1. tetragonal Cu₄Zn₅ (space group I4/mmm): SevenNet-l3i5 (machine-learned potential) (remark: doubtful: it relaxed to a cell whose proportions differ from the given one's by over 8%; without LO-TO splitting) top optical phonon 194 cm-1
2. hexagonal InOSr₃(11-20) surface (space group P6₃/mmc), 10.9 Å thick film: WC work function 1.75 eV
3. triclinic In₂Rb₄S₅ (space group P-1), N_S (site 3 of 5), x_N = 10%: r2SCAN meta-GGA net spin moment of the cell 1 μB, largest spin moment on one atom 0.782 μB
4. monoclinic AsBi₂La₄Te (space group P2/m): HSEsol density of states within about 0.4 eV of the Fermi level 0.283 states/eV per atom
5. orthorhombic H₂LiNaSe₂ (space group Pnn2): r2SCAN meta-GGA hole mass (harmonic mean over directions) 1.040 m_e, highest zone-centre vibration of the computed cell 2397 cm⁻¹
6. cubic Al₂CuIr (space group Fm-3m), V_Al⁰, supercell of 32 atoms: optB88-vdW density of states within about 0.4 eV of the Fermi level 0.353 states/eV per atom
7. AlCTi₂ MAX phase, Pb_Al, x_Pb = 12.5%: TM density of states within about 0.4 eV of the Fermi level 0.364 states/eV per atom
8. Cu2Ge3O8 (space group C2/m), (100) surface, 4.8 Å film: DFT (PBEsol) (remark: not the ground state) net moment 0.15 μB/atom
9. Cs2AuCuSe2 (space group C2/m): HSE06 hybrid DFT theoretical widest gap near the Fermi level 2.420 eV, theoretical gap between filled and empty levels 2.420 eV
10. tetragonal Ga₃NbTi₄(101) surface (space group I4/mcm), 11.2 Å thick film: HSE06 hybrid DFT (remark: doubtful) work function 3.99 eV
11. tetragonal ordered Cd₀.₂Hg₀.₈Te (space group I-4), As_Te (next to 4 Hg), 1 out of 15: MS-PBEl (remark: doubtful: it includes the strain energy of another functional's geometry) substitution energy 0.98 eV
12. cubic PuRu(110) surface (space group Pm-3m), 11.7 Å thick film: DFT-LDA (remark: doubtful) density of states within about 0.2 eV of the Fermi level 2.776 states/eV per atom, spin polarisation near the Fermi level 74.66 %, largest spin moment on one atom 4.695 μB
13. orthorhombic Hf₂IrSi₂(100) surface (space group Immm), 3.8 Å thick film: r2SCAN+SOC (remark: doubtful: it includes the strain energy of another functional's geometry) surface energy 2.58 J/m2
14. trigonal Cs₂I₃K (space group P-3m1): r2SCAN meta-GGA volume 53.9 Å³/atom
15. Pd3B (space group Pnma), Ni substituting for Pd (14-fold site), 1 in 24: HSE06 hybrid DFT density of states within about 0.4 eV of the Fermi level 0.277 states/eV per atom
16. hexagonal PtSn, Ti_Pt, 1 out of 16: DFT-LDA density of states within about 0.4 eV of the Fermi level 0.438 states/eV per atom
17. orthorhombic Co₆FeGa₅ (space group Cmmm): PET-OMat-S (machine-learned potential) bulk modulus 170 GPa
18. tetragonal MgPt₂SrZn (space group I-4m2), Zn_Pt⁰, 25-atom cell, chemical potentials of the pure elements: r2SCAN meta-GGA defect formation energy 1.51 eV
19. Ti2MoWCo6Pt6 (space group I-42m): MACE-MPA-0 (machine-learned potential) energy of formation -0.28 eV/atom
20. rhombohedral La₂Rh₃Zn (space group R-3m), Cu_Zn, 1 out of 4: DFT (PBEsol) density of states within about 0.4 eV of the Fermi level 0.522 states/eV per atom
21. tetragonal Nb₂Rh₉Sc (space group P4/mmm), Pt_Rh (site 4 of 4), x_Pt = 11.1%: r2SCAN+SOC density of states within about 0.4 eV of the Fermi level 0.685 states/eV per atom
22. trigonal C₈Nb₂Si₃W₃ (space group P3m1), Ga_Si (site 1 of 3), x_Ga = 16.7%: HSE06 hybrid DFT density of states within about 0.4 eV of the Fermi level 0.316 states/eV per atom
23. trigonal F₆PdSn (space group P-31c), In_Pd, 1 out of 6: optB88-vdW density of states within about 0.4 eV of the Fermi level 0.501 states/eV per atom
24. monoclinic ordered Mg₀.₇₅Zn₀.₂₅O (space group C2/m), In_Mg (site 3 of 3), 1 out of 12: TASK theoretical widest gap near the Fermi level 3.591 eV, theoretical gap between filled and empty levels 0.000 eV
25. orthorhombic AsAu₄Cs₂P (space group Amm2): N12 volume 32.8 Å³/atom
26. trigonal Pb₂SSnTe₂ (space group P-3m1): DFT-LDA (remark: doubtful: the gap is so narrow that the bands may be inverted) mean electron mass 0.12 m_e
27. tetragonal As₂In₅PSb₂(100) surface (space group I-4m2), 8.8 Å thick film: PET-OMat-S (machine-learned potential) surface energy 0.40 J/m2
28. CaAu6Ga2 (space group P-31m), neutral Ga vacancy, 27-atom cell: r2SCAN meta-GGA mean outward shift of the defect site's first shell of neighbours 0.004 Å, largest shift of a host atom 0.217 Å
29. monoclinic ordered Zr₀.₅Ti₀.₅I₂ (space group Cm), two-dimensional structure, 1 monolayer: rVV10 ionization energy 4.33 eV
30. Co2Pt2Ni4Si3Ge (space group I4mm): r2SCAN meta-GGA density 10.29 g/cm³, mean distance to the nearest neighbour 2.294 Å, lattice constant a 4.913 Å, lattice constant c 12.03 Å, mean distance from Ge to its 9 nearest neighbours 2.425 Å, mean distance from Si to its 9 nearest neighbours 2.411 Å
31. orthorhombic Mg₂O₃Sr(100) surface (space group Immm), 5.0 Å thick film: rigid-ion Morse (force field) surface energy 1.37 J/m2
32. tetragonal Al₂GaInN₄ (space group I-4), In_Ga⁰, 32-atom cell, chemical potentials of the pure elements: MACE-MPA-0 (machine-learned potential) defect formation energy 1.32 eV